{"formula": "layered hexagonal phase of AlN containing magnesium at 8.33% and hafnium at 8.33% of the cation sites, constrained to stay flat", "case": "ε_xx = ε_yy = +2% referred to the wurtzite phase's (0001) plane, one SQS realization, Al40Mg4Hf4N48", "xc": "PBEsol", "remark": "the same calculation in HSE06 missed its lab check", "calculated energy band gap (counting any defect levels) [eV]": 1.95}
{"formula": "monoclinic ZrO2 (P21/c) alloyed with Sn at 6.25% of the metal sites", "case": "in-plane lattice fixed to the polar phase's (111) plane at +2% biaxial strain, most stable orientation of this phase, one Zr30Sn2O64 special quasirandom structure", "xc": "r2SCAN", "remark": "not checked against measurements", "calculated energy band gap (counting any defect levels) [eV]": 4.27}
{"formula": "antipolar Pbca polymorph of ZrO2 containing 3.12% vanadium in its cation sublattice and 1.56% nitrogen in its anion sublattice", "case": "unstressed, disorder represented by a single Zr31VO63N quasirandom cell", "xc": "LDA", "remark": "not checked against measurements", "calculated energy band gap (counting any defect levels) [eV]": 2.34}
{"formula": "Gd-doped polar orthorhombic HfO2 (Pca2₁) with Gd on 6.25% of cation sites and charge-compensating vacancies on 1.56% of O sites", "case": "ε = -2% (biaxial), (111) film, Hf30Gd2O63 SQS supercell, uniform P reversal, oxygen moving across the cation planes via a Pbcm structure", "xc": "HSE06 on r2SCAN+rVV10 geometries", "remark": "4f levels left out", "calculated energy band gap (at the transition state) [eV]": 4.80}
{"formula": "wurtzite AlN with Zn on 16.7% of the cation sites and Hf on 16.7% of the cation sites", "case": "(0001) film at +2% biaxial strain, one quasi-random Al32Zn8Hf8N48 cell, lowest unconstrained path found for polarization reversal in 48 formula units", "xc": "HSE06 on r2SCAN+rVV10 geometries", "calculated energy band gap (at the transition state) [eV]": 3.20}
{"formula": "bilayer of MoSiGeN4 (N-Ge-N-Mo-N-Si-N from the bottom) on WSi2N4 in AbBcBbA CaAbAaC stacking", "case": "stacking written from the bottom layer up, anion sites capitalized, lattice mismatch fully accommodated by strain", "xc": "rev-vdW-DF2 with spin-orbit coupling", "remark": "not checked against measurements", "calculated energy band gap [eV]": 0.85}
{"formula": "Mg-doped polar orthorhombic Hf0.5Zr0.5O2 (Pca2₁) with Mg on 6.25% of cation sites and charge-compensating vacancies on 3.12% of O sites", "case": "(001)-oriented film at -2% biaxial strain, single Hf15Zr15Mg2O62 special quasirandom structure, lowest unconstrained polarization-switching path found for 32 formula units", "xc": "HSE06 on r2SCAN+rVV10 geometries", "calculated energy band gap (at the transition state) [eV]": 5.57}
{"formula": "wurtzite AlN with Ca on 16.7% of the cation sites and Ti on 16.7% of the cation sites", "case": "(0001) film at -1% biaxial strain, one quasi-random Al32Ca8Ti8N48 cell, lowest unconstrained path found for polarization reversal in 48 formula units", "xc": "HSE06 on r2SCAN+rVV10 geometries", "calculated energy band gap (at the transition state) [eV]": 2.68}
{"formula": "bilayer MoSSe with the Se–Se interface (S–Mo–Se/Se–Mo–S) and AbA BcB stacking", "case": "ε_xx = ε_yy = +4%, atomic planes listed from the bottom, A/B/C for anions and a/b/c for cations", "xc": "HSE06 on r2SCAN+rVV10 geometries", "remark": "not checked against measurements", "calculated energy band gap [eV]": 0.98}
{"formula": "(Ca, Ta) co-doped monoclinic Hf0.5Zr0.5O2 (P21/c) with 3.12% Ca and 6.25% Ta on the cation sites", "case": "unstressed, disorder represented by a single Zr15Hf14Ta2CaO64 quasirandom cell", "xc": "HSE06", "remark": "not checked against measurements", "calculated energy band gap (counting any defect levels) [eV]": 5.21}
{"formula": "wurtzite AlN co-doped with Mg (16.7% of cation sites) and Si (16.7% of cation sites)", "case": "(0001) growth plane, +3% biaxial strain, disorder represented by a single quasi-random Al32Mg8Si8N48 supercell", "xc": "LDA", "remark": "the same calculation in HSE06 missed its lab check", "calculated energy band gap (counting any defect levels) [eV]": 2.87}
{"formula": "layered hexagonal (held flat) ZnO with Mn on 4.17% of the cation sites", "case": "stress-free, one quasi-random Zn46Mn2O48 cell", "xc": "PBEsol", "remark": "the same calculation in HSE06 missed its lab check; a structure has almost no gap, so the k-mesh may be too coarse", "calculated energy band gap (counting any defect levels) [eV]": 0.00}
{"formula": "zinc blende ZnO doped with 41.7% Ca on the cation sites", "case": "unstressed, disorder represented by a single Zn28Ca20O48 quasirandom cell", "xc": "r2SCAN+rVV10", "remark": "the same calculation in HSE06 missed its lab check", "calculated energy band gap (counting any defect levels) [eV]": 2.25}
{"formula": "polar orthorhombic (Pca21) HfO2 with Ca on 6.25% of the cation sites and Ta on 12.5% of the cation sites", "case": "stress-free, one quasi-random Hf26Ta4Ca2O64 cell", "xc": "LDA", "remark": "not checked against measurements", "calculated energy band gap (counting any defect levels) [eV]": 3.62}
{"formula": "C-substituted perovskite SrHfO3 (1 C on Hf sites per 8 formula units)", "case": "P1 space group, no applied stress", "xc": "r2SCAN+rVV10", "remark": "not checked against measurements", "calculated energy band gap [eV]": 4.84}
{"formula": "8-formula-unit BaTiO3 perovskite supercell with 1 Nb substituted for Ti and 1 N for O", "case": "stress-free Cm structure, most stable atomic arrangement found", "xc": "DD-PBE0 on r2SCAN+rVV10 geometries", "remark": "not checked against measurements", "calculated energy band gap [eV]": 3.30}
{"formula": "α-PbO2-type TiO2 with 4 Sb for Ti and 1 Ti vacancy in 12 formula units", "case": "lowest arrangement found, stress-free, space group P1", "xc": "HSE06 on r2SCAN+rVV10 geometries", "remark": "not checked against measurements; the α-PbO2-type cell's phonons weren't tested", "calculated energy band gap [eV]": 4.07}
{"formula": "Be-doped polar orthorhombic Hf0.5Zr0.5O2 (Pca2₁) with Be on 3.12% of cation sites and charge-compensating vacancies on 1.56% of O sites", "case": "in-plane lattice fixed to the polar phase's (001) plane at 0% biaxial strain, most stable orientation of this phase, one Zr16Hf15BeO63 special quasirandom structure", "xc": "r2SCAN+rVV10", "remark": "not checked against measurements", "calculated energy band gap (counting any defect levels) [eV]": 4.26}
{"formula": "bilayer of CdI2-type ZnCl2 on HfS2 with parallel layers in AbC/AbC stacking", "case": "stacking written from the bottom layer up, anion sites capitalized, lattice mismatch fully accommodated by strain", "xc": "r2SCAN+rVV10", "remark": "not checked against measurements", "calculated energy band gap [eV]": 1.47}
{"formula": "germanium-doped Hf0.75Zr0.25O2, antipolar orthorhombic phase (Pbca), dopant concentration 6.25% of cation sites", "case": "unstressed, disorder represented by a single Hf23Zr7Ge2O64 quasirandom cell", "xc": "LDA", "remark": "not checked against measurements", "calculated energy band gap (counting any defect levels) [eV]": 3.46}
{"formula": "perovskite compound PbTiO3", "case": "pseudomorphic (111) layer, equibiaxial strain -2%, crystal symmetry P1", "xc": "HSE06 on r2SCAN+rVV10 geometries", "remark": "not checked against measurements; functionals give different space groups; one mode may be slightly unstable", "calculated energy band gap [eV]": 3.06}
{"formula": "periodic stack of TiO2 and GeO2 (101) layers sharing one rutile lattice", "case": "fully relaxed P21/c cell, repeat of 1 + 3 cation layers", "xc": "r2SCAN+rVV10", "remark": "not checked against measurements", "calculated energy band gap [eV]": 2.21}
{"formula": "zinc blende GaN co-doped with 16.7% Ca and 16.7% Sn on the cation sites", "case": "unstressed, disorder represented by a single Ga32Ca8Sn8N48 quasirandom cell", "xc": "r2SCAN", "remark": "the same calculation in HSE06 missed its lab check", "calculated energy band gap (counting any defect levels) [eV]": 0.87}
{"formula": "Al-doped m-ZrO2 (P21/c), 12.5 cat% Al, with 3.12% compensating O vacancies", "case": "in-plane lattice fixed to the polar phase's (001) plane at 0% biaxial strain, most stable orientation of this phase, one Zr28Al4O62 special quasirandom structure", "xc": "HSE06 on r2SCAN+rVV10 geometries", "remark": "not checked against measurements", "calculated energy band gap (counting any defect levels) [eV]": 5.28}